## finnemanite (Pb5As3O9Cl)
r2SCAN results
enthalpy of formation: -1.4 eV atom⁻¹

## tetragonal Pt4IrRh5 in P4/mmm
r2SCAN results
enthalpy of formation: 0.0 eV atom⁻¹

## Sr2PdGa3Ge4 in P-4m2
r2SCAN results
DOS at EF: 0.29 per eV per atom

## Cu2CoSnSe4 in I-4
r2SCAN results
enthalpy of formation: -0.4 eV atom⁻¹

## triclinic MnRb2Se2S in P-1
r2SCAN+rVV10 results
hole effective mass at 2° from [01−1]: 3.5 m₀
hole effective mass at 12° from the normal to the bc plane: 28 m₀
hole effective mass at 19° from [011]: 37 m₀

## monoclinic Pd3NiSi4 in P21/m
r2SCAN results
shear elastic modulus: 70.1 GPa
elastic modulus: 184 GPa
Poisson's ratio: 0.32
mass per unit volume: 7.22 g/cm^3
bulk modulus −V(∂P/∂V): 167 GPa
universal elastic anisotropy index: 1.2

## monoclinic GaSr2Ge3 in Cm
r2SCAN results
CIE L*: 70
a* coordinate in CIELAB color space: 0.00
colour coordinate b*: -4
C* value in CIELAB color space: 4

## triclinic Ir6Rh2Fe3 in P-1
r2SCAN results
mean atomic volume: 14 Å³ per atom

## HfZrIn2 in Cmmm
r2SCAN results
DOS at EF: 0.55 per eV per atom

## orthorhombic cupric selenite in Pbca
r2SCAN results
enthalpy of formation: -0.8 eV atom⁻¹
experimental value: formation enthalpy -431.5 kJ/mol, or -0.8944 eV/atom (orthorhombic, 298 K)

## triclinic Pt2Rh7Fe2 in P-1
r2SCAN results
N(EF) with SOC: 1.08 per eV per atom
cohesive energy per atom with spin-orbit coupling (SOC): 5.22 eV atom⁻¹

## tetragonal Ga3ZnPt4La2 in P-4m2
r2SCAN results
N(EF) with SOC: 0.72 per eV per atom

## tetragonal Sn3Au4Sr2Ge in P-4m2
r2SCAN results
N(EF) with SOC: 0.37 per eV per atom

## rhombohedral ordered Hf0.5Zr0.5Cu3 in R-3
r2SCAN results
calculated E_gap: 0.0 eV

## C4H5AgN4O3 in P21
r2SCAN+rVV10 results
E_hull: 422 meV/atom
cohesive energy per atom: 4.47 eV atom⁻¹
mass per unit volume: 2.61 g/cm^3

## monoclinic ordered K1.5Na0.5F3 in C2/c
r2SCAN results
mean atomic volume: 19 Å³ per atom

## hexagonal RhNi4Ti in P6/mmm
r2SCAN results
⟨ε2^inter⟩ (800–2500 nm): 52

## orthorhombic ZnFrSbTe3 in Cmcm
r2SCAN+rVV10 results
electron occupation of the 3d subshell per zinc atom: 10
zinc 3d band centre (filled states only, Fermi level at zero): -7.03 eV
electron occupation of the 5s subshell per antimony atom: 1.9
antimony 5s band centre (filled states only, Fermi level at zero): -8.78 eV
electron occupation of the 5p subshell per antimony atom: 2.7
electron occupation of the 5s subshell per tellurium atom: 1.9

## B2 BePd
r2SCAN results
C11: 190 GPa
C12: 189 GPa
C44: 86.6 GPa

## rhombohedral CeLa3Cs4S8 in R-3m
r2SCAN+rVV10 shifted to the HSE06 gap results
photon energy at which the direct absorption coefficient reaches 1 μm⁻¹: 5.10 eV
calculated absorption onset energy minus bandgap: 2.18 eV
photon energy at which the direct absorption coefficient reaches 10 μm⁻¹: 5.22 eV
direct-transition absorption coefficient α(589 nm): 0.00 per μm
maximum theoretical PV efficiency for a 0.5-micrometer-thick absorber (direct absorption only): 1.5 %

## Pd5Sb in Cmmm
r2SCAN results
principal component of the electric field gradient at the antimony site: -3.90 ×10²¹ V/m²
ηQ(Sb): 0.91
magnitude of e²qQ/h at the Sb site: 51.2 MHz
max. NQR freq. (Sb): 13.8 MHz

## tetragonal Zn5Au2Rh in I4/mmm
r2SCAN results
DOS at EF: 0.25 per eV per atom

## Fe7Ni3 in C2/m
r2SCAN results
ρλ along the worst axis: 12.1 ×10⁻¹⁶ Ω m²
spin polarization of the current: 82 %

## ZrMoZn4 in F-43m
r2SCAN results
interband part of Im ε(ω) at a photon energy of 3 eV: 23
interband part of Im ε(ω) at a photon energy of 5 eV: 7.2